Calculations on a neutral Sn vacancy in TiMoSn [I4/mmm] (30-atom cell) with HSE06 yield a density of states within about 0.4 eV of the Fermi level of 0.563 states/eV per atom.
With HSE06, we obtain for FeNiGe [#189] (remark: doubtful: it includes the strain energy of another functional's geometry) a formation energy of -0.18 eV/atom.
Calculations on a (110)-oriented surface of Hf3Cu [#123] (film 8.8 angstroms in thickness) with rev-vdW-DF2 yield a work function of 4.17 eV.
With PBEsol, we obtain for the point defect Co_Hf⁰ in YHfCo4 [#216] (relative to the pure elements, supercell of 24 atoms) a formation energy of 1.47 eV.